Calculations on an iridium self-interstitial in IrF₃ (space group R3̄c, no. 167) with r2SCAN with HSE06 band edges yield an unpaired electron number in the q = +1 state of 2, an unpaired electron number in the q = 0 state of 1 and an unpaired electron number in the q = -1 state of 2.

With r2SCAN+rVV10 with HSE06 band edges, we obtain for molybdenum replacing vanadium in ScVTe₂O₈ (space group P2₁/c, no. 14) an unpaired electron number in the q = +1 state of 0.00, an unpaired electron number in the q = 0 state of 1 and an unpaired electron number in the q = -1 state of 0.00.

With r2SCAN with HSE06 band edges, we obtain for a vanadium-on-gallium antisite in GaVO₄ (space group Cmcm, no. 63) an unpaired electron number in the q = +2 state of 0.00, an unpaired electron number in the q = +1 state of 1, an unpaired electron number in the q = 0 state of 2 and an unpaired electron number in the q = -1 state of 3.

With r2SCAN+rVV10 with HSE06 band edges, we obtain for nitrogen replacing sulfur in BaPdS₂ (space group Cmcm, no. 63) (remark: further charges may be stable) an unpaired electron number in the q = +1 state of 0.00 and an unpaired electron number in the q = 0 state of 1.

Calculations on sulfur replacing chlorine in HgCd₃Cl₈ (space group R3̄m, no. 166) (Wyckoff site 18h, x = 0.16, y = 0.84, z = 0.58) with r2SCAN+rVV10 with HSE06 band edges yield an unpaired electron number in the q = +3 state of 0.00, an unpaired electron number in the q = +1 state of 0.00, an unpaired electron number in the q = 0 state of 1 and an unpaired electron number in the q = -1 state of 0.00.

Calculations on potassium replacing barium in Ba₃Al(BO₃)₃ (space group R3̄, no. 148) with r2SCAN with HSE06 band edges (remark: further charges may be stable) yield an unpaired electron number in the q = 0 state of 1 and an unpaired electron number in the q = -1 state of 0.00.

With r2SCAN+rVV10 with HSE06 band edges, we obtain for a tellurium-on-cadmium antisite in CdZnTe₂ (space group Cm, no. 8) (site 2a: 0.24 0 0.74) (remark: further charges may be stable) an unpaired electron number in the q = +2 state of 0.00, an unpaired electron number in the q = +1 state of 1, an unpaired electron number in the q = 0 state of 0.00 and an unpaired electron number in the q = -2 state of 0.00.

With r2SCAN with HSE06 band edges, we obtain for Sb on Pd's site in LaPdSbO6 (space group P312) (remark: further charges may be stable) an unpaired electron number in the q = +1 state of 0.00 and an unpaired electron number in the q = 0 state of 1.

Calculations on zirconium replacing yttrium in X2 phase Y₂SiO₅ (8f site at (0.14, 0.12, 0.84)) with r2SCAN with HSE06 band edges yield an unpaired electron number in the q = +1 state of 0.00, an unpaired electron number in the q = 0 state of 1 and an unpaired electron number in the q = -1 state of 2.

With r2SCAN with HSE06 band edges, we obtain for a barium self-interstitial in Ba₂HfO₄ (space group I4/mmm, no. 139) an unpaired electron number in the q = +2 state of 0.00, an unpaired electron number in the q = +1 state of 1 and an unpaired electron number in the q = 0 state of 0.00.

Calculations on nitrogen replacing oxygen in orthorhombic Ba₂In₂O₅ (site multiplicity 4, Wyckoff letter b, coordinates 0.25, 0.63, 0.37) with r2SCAN with HSE06 band edges yield an unpaired electron number in the q = 0 state of 1 and an unpaired electron number in the q = -1 state of 0.00.

Calculations on interstitial N in Ca4SiN4 (space group P21/c) with r2SCAN with HSE06 band edges yield an unpaired electron number in the q = +2 state of 1, an unpaired electron number in the q = +1 state of 2, an unpaired electron number in the q = 0 state of 1 and an unpaired electron number in the q = -1 state of 0.00.